With r²SCAN, we obtain for rhombohedral SrSbO3 (R3) a conduction-band effective mass of 0.97 m_e.